First-principles data

Formula, Case, Theory, Remark, Result
"hydroxylated (101) surface of α-cristobalite SiO2, 4.9 OH nm⁻², all single silanols", "reaction O-SiH(NMe2)2* + OH → O-Si(NMe2)2(OH)* + H (ligand's substitution by a radical; following O-H* + SiH(NMe2)3 → O-SiH(NMe2)2* + HNMe2; the grafted Si is bonded to one O of the surface), A = 1.63 nm² per surface cell", RPBE//r²SCAN+rVV10, not checked against measurements; a higher saddle may lie on the way; depends on whether the radical takes a hydrogen bond; the surface has already gained unpaired spins, energy barrier measured from the adsorbed state 0.03 eV
OH-terminated amorphous HfO2 (6.7 OH nm⁻²), "reaction C4H10O3P* + H2 → BuPO3H2 + H* at a full inhibitor layer of butylphosphonic acid (bound by BuPO3H2 + OH* → PC4H10O3* + H2O; 3.3 per nm²), A = 1.19 nm² per cell", r²SCAN+rVV10, this method missed its lab check on layers' densities and losses; one patch of a glass that a learned potential made, "reaction barrier from the adsorbed state 1.85 eV; E_TS relative to the separated reactants 1.83 eV; reaction energy to the fully separated products, referenced to the separated reactants 3.77 eV"
Si(111) whose top-layer Si atoms each carry one H, "etch step (*Si)SiCl3 + HCl(g) → *SiH + SiCl4(g) (HCl breaking the last Si-Si back bond), surface area of 1.15 nm² per cell", HSE06-D3(BJ)//r²SCAN+rVV10, r2SCAN+rVV10 missed its lab check on barriers, "energy barrier from the adsorbed state 2.25 eV; transition state energy with respect to the separated reactants 2.02 eV; E_TS − E_products(ads) 2.50 eV; overall energy barrier, desorption included (largest energy rise from any state to any later state) 2.25 eV"
hydroxylated m-ZrO2(001) with 7.5 bridging OH groups per nm², "reaction O-H* + AlMe2(OiPr) → O-AlMe(OiPr)* + CH4 (first ligand exchange), A = 1.07 nm² per surface cell", RPBE//r²SCAN+rVV10, r2SCAN+rVV10 missed its lab check on barriers, energy barrier measured from the adsorbed state 0.60 eV; E_TS relative to separated reactants -0.04 eV; barrier for the back reaction of the adsorbed products 1.31 eV
amorphous Si3N4 surface with 4.3 NH2 nm⁻² and 4.3 NH nm⁻², "reaction N-H* + Ru(EtCp)(NC4H4) → N-Ru(NC4H4)* + EtCpH (Ru(EtCp)(NC4H4) = (ethylcyclopentadienyl)(pyrrolyl)ruthenium), A = 1.16 nm² per cell", HSE06-D3(BJ)//r²SCAN+rVV10, r2SCAN+rVV10 missed its lab check on barriers; its edge-sharing tetrahedra may be unusually reactive; one patch of a glass that a learned potential made; the slab has a lower form, reaction barrier from the adsorbed state 2.23 eV; E_TS relative to the separated reactants 1.17 eV
"Si0.5Ge0.5(100)-(2×1), with one H on each dimer atom", "etch step (*Ge)(*Si)SiF2 + HF(g) + H2O(g) → (*Si)SiF3 + *GeH + H2O(g) (HF breaking the Si-Ge back bond, with H2O as the proton's relay; once the site has reacted with 1 HF), at a site where one Si atom starts bonded to F at 1.60, F at 1.60, Si at 2.35, Ge at 2.38 Å, 1.22 nm² cell", HSE06-D3(BJ)//r²SCAN+rVV10, r2SCAN+rVV10 missed its lab check on barriers; a lower path may exist; one random arrangement of the alloy, energy barrier from the adsorbed state 1.27 eV; transition state energy with respect to the separated reactants 0.54 eV; E_TS − E_products(ads) 1.46 eV
clean (100) surface of TiN, "reaction [C6H3N3]H* + RuO4 → [C6H3N3]ORuO2(OH)* at a full inhibitor layer of benzotriazole (bound by benzotriazole → C6H4N3* + ½ H2; 5.0 per nm²), A = 1.78 nm² per cell", rev-vdW-DF2//r²SCAN+rVV10, "not checked against measurements; from a constrained structure, not a true saddle; the adsorbed precursor is ionized, so this holds only at about one per cell; the true top may be higher", reaction barrier from the adsorbed state 0.69 eV
bare ruthenium(0001), "reaction CH3O3S* → CH3O2S* + O* at a full inhibitor layer of methanesulfonic acid (bound by MeSO3H → CH3SO3* + ½ H2; 5.7 per nm²), A = 1.57 nm² per cell", RPBE//r²SCAN+rVV10, r2SCAN+rVV10 missed its lab check on layers' densities and losses, activation energy 1.60 eV